DFT results

GLLB-SC gives HfZr₃F₈ (R3m, rhombohedral) a calculated E_g of 2.68 eV.

GGA-PBEsol predicts that La₃As₂Te (Immm, orthorhombic) has a N(E) within ~0.2 eV of E_F of 0.331 states/eV per atom, a Voigt–Reuss–Hill shear modulus of 38.18 GPa, a Young's modulus (Voigt–Reuss–Hill average) of 96.59 GPa, a ν_H of 0.265, a longitudinal sound speed in the polycrystalline material of 4.307 km s⁻¹ and a transverse elastic wave velocity in the polycrystal of 2.436 km s⁻¹.